Calculated properties

According to DFT (r2SCAN), copper replacing silicon in 3C-CSi (defect charge -1, spin magnetic moment 2 μ_B) (remark: rough, as its electronic state depends on the k-points; sensitive to a small gap between the defect's levels) has a stretching force constant between Cu and C (the nearest C) of 6.9 eV/Å² and a stretching force constant between Cu and C (the 2nd to 4th nearest C) of 4.2 eV/Å².
At the RPBE at r²SCAN's lattice level, F on O's site next to N on O's site in hexagonal La2O3 in P-3m1 (charge 0, at a 6-fold site of O and a 4-fold site of O, Cs symmetry, local vibrational mode: the only one) (remark: its lab check passed, but had no case like this; may lie within the host's longitudinal optical band) shows a harmonic wavenumber of 558 cm-1.
According to PBEsol ΔSCF on HSE06 geometries, an In atom (bonded to 6 O at 2.03 to 2.36 Å; bonded to the added O; 0.9 Å into the amorphous In3GaZn2O8 from the interface) at interstitial O (charge -2; 0.7 Å into the amorphous HfO2 from the interface) in a stack of a-HfO2-coated a-In3GaZn2O8 (remark: atoms' shifts narrowly missed their lab check; one small model of the interface; includes a wider rearrangement of the stack) has a core-level In 3d binding-energy shift (relative to the same atom without the defect) of -0.79 eV, an initial-state part of the In 3d shift (relative to the same atom without the defect) of -0.81 eV and a final-state (screening) part of the In 3d shift (relative to the same atom without the defect) of 0.02 eV.
According to hybrid DFT (HSE06), Mg on C's site next to a vacancy of C in C in Fd-3m (charge -2, spin 1, about D3d symmetry, nucleus: C with 4 C at 1.50 to 1.55 Å, 1.5 Å from the atom with the most spin, mean of 12 alike) has a principal ¹³C hyperfine value (smallest in size) of -2.33 MHz, a principal ¹³C hyperfine value (middle in size) of -3.88 MHz, a principal ¹³C hyperfine value (largest in size) of -4.80 MHz and a core-polarization part of the isotropic ¹³C hyperfine coupling of -0.19 MHz.
According to DD-PBE0 on HSE06 geometries, S on N's site next to a vacancy of N in BN in F-43m (charge +1, spin 1/2, about Cs symmetry, nucleus: B with 4 N at 1.55 to 1.56 Å, 2.48 Å from the atom with the most spin, mean of 3 alike) (remark: a lower, rearranged state exists) has an isotropic ¹¹B hyperfine coupling a of 8.26 MHz, an axial ¹¹B hyperfine coupling b (A∥ = a + 2b) of 1.05 MHz, a quadrupole coupling eQVzz/h of ¹¹B of 0.26 MHz and a net spin on the atom (in its Voronoi cell) of 0.008 electrons.
According to RPBE ΔSCF on r²SCAN+rVV10 geometries, a surface Co atom (bonded to 9 Co, and to 3 C of the adsorbate; level with the adsorbate-free surface's top heavy atom) beside intact adsorbed Mo(C6H6)2 on bare Co(0001) surface (adsorbate coverage of 1.19 per nm²) (remark: its lab check passed, but had no case like this; partly dissociated, with a bond stretched by over 18%; its calibration, in a metal, may not carry over; about the mean of a spin-split line) has a core-level Co 2p3/2 binding energy (from the Fermi level, calibrated to one measured line) of 778.29 eV.
According to harmonic transition-state theory on RPBE//rev-vdW-DF2, the surface reaction Al(CH3)ClI* → Al(CH3)Cl* + I* over θ-CuAl2(101) (Al/Cu termination) has a log10 of the forward rate constant in s⁻¹ (200 °C) of 11.4, a log10 of the forward rate constant in s⁻¹ (300 °C) of 11.6, a log10 of the forward rate constant in s⁻¹ (400 °C) of 11.8, a log10 of the backward rate constant in s⁻¹ (300 °C, per site at unit coverages) of 10.1 and a log10 of the reaction probability per collision from the gas (300 °C) of -0.4.
According to r²SCAN+rVV10, a free-standing (001) film of 6 cation layers cut from polar orthorhombic (Pca21) Hf0.5Zr0.5O2 (polar axis c, Hf and Zr in alternate planes, 1×2 cell, with 2 × (OH⁻ added on the positive face and H⁺ added on the negative face), doped with 1 La for Hf and 1 F for O per 53 Å² cell, dopants in the middle layers) (remark: not checked against measurements; includes a lasting rearrangement of the host) has a shortest distance from La to F of 2.56 Å and a mean change in the bond vectors far from the dopants of 0.11 Å.
According to r²SCAN with HSE06 band edges, gallium replacing indium in ordered In0.25Al0.75As in P-43m, cubic (ordered phase of the alloy, optimal growth conditions for incorporation, chemical potentials of -0.9 eV (Ga) and -0.78 eV (In) relative to their elemental references) (remark: not checked against measurements) has a formation energy with Fermi level at valence band top (charge 0) of -0.06 eV and a formation energy with Fermi level in mid gap of -0.06 eV.
At the RPBE on r²SCAN geometries level, Ir solute in CTa2 in P-3m1, trigonal (chemical-potential range limited by precipitation of the pure elements or by vacancies forming spontaneously, without other compounds as competing phases) (remark: not checked against measurements) shows an equilibrium activation energy of diffusion as an interstitial, from its most stable site (Ta-rich) of 6.73 eV and an equilibrium activation energy of diffusion as an interstitial, from its most stable site (C-rich) of 7.72 eV.
At the optB88-vdW//rev-vdW-DF2 level, SiH3SiHSiH3 adsorbed on the N(CH3)2-precovered Si-terminated NbSi2(10-12) surface (3.9 N(CH3)2/nm²) (slab area 1.53 × 10⁻¹⁴ cm² per cell) (remark: the same calculation in rev-vdW-DF2 missed its lab check on clean surfaces; the surface itself rearranges; the layer rearranges into a higher form than its reference, and a lower one may exist; an adsorbed state may be short-lived) shows a formation energy (against SiH4(g) and H2(g)) of -0.75 eV and a change in adsorption energy from the clean surface (positive if weaker) of 0.50 eV.
According to HSE06 on r²SCAN+rVV10 geometries, layered hexagonal (held flat) AlN with Mg on 16.7% of the cation sites and Si on 16.7% of the cation sites (clamped to the wurtzite phase's (0001) plane at -2% biaxial strain, one quasi-random Al32Mg8Si8N48 cell) (remark: not checked against measurements) has a highest filled level relative to the wurtzite film's (aligned at the anions) of 0.51 eV and a lowest empty level relative to the wurtzite film's (aligned at the anions) of 0.40 eV.
According to r²SCAN on r²SCAN+rVV10 geometries, a surface N atom (bonded to 2 H and Al, and to Mg of the adsorbate; donating an H bond to N; level with the adsorbate-free surface's top heavy atom) beside the adsorbed product of the step N-H* + MgCp2 → N-Mg(C5H5)* + CpH on AlN(10-10) surface with every topmost Al capped by one NH2 and every topmost N by one H (adsorbate coverage of 1.08 per nm²) (remark: the product may have lower forms) has a Bader charge of N (ground state) of -1.65 e and a Bader charge of N (with the core hole, counting its charge) of -1.45 e.
According to one-shot HSE06 on r²SCAN+rVV10 orbitals and geometries, a free-standing (101)-cut membrane of rutile-structured GeO2 (P42/mnm) comprising 6 cationic layers (lateral cell dimensions optimized, as-cut areas used, no adsorbates) (remark: not checked against measurements; the k-mesh can miss a band edge) has an ionisation energy (mean of both faces) of 8.80 eV, an electron affinity (mean of both faces) of 5.62 eV and a theoretical band gap (counting any surface states) of 3.18 eV.
According to PBEsol ΔSCF on r²SCAN+rVV10 geometries, a surface Si atom (bonded to 3 Si, and to C of the adsorbate; 1.1 Å below the adsorbate-free surface's top heavy atom) beside intact adsorbed acetic acid on unpassivated Si(111) surface in the 2×2 adatom–rest-atom structure (adsorbate coverage of 0.65 per nm²) (remark: the real surface's full reconstruction is left out; at best metastable, as a reacted form is lower; a bond of the surface opens) has a core-level Si 2p3/2 binding energy (from the vacuum level of the adsorbate-free surface, calibrated to one measured line) of 104.41 eV and a core-level Si 2p3/2 binding-energy shift (relative to the substrate's own line) of 0.18 eV.
According to r²SCAN+rVV10, a shorted capacitor of polar (Pca21) Hf0.5Zr0.5O2 (001) between Mo(110) electrodes (8 cation planes thick, ordered alloy, bcc Mo strained to fit the film, abrupt single-domain model, polarization counted from cubic fluorite, with 1/2 O removed and 1/2 N added for each outermost cation at its top interface, polarized toward the top interface) (remark: not checked against measurements) has an out-of-plane electric field in the film (negative if it opposes the polarization) of -0.9 MV/cm.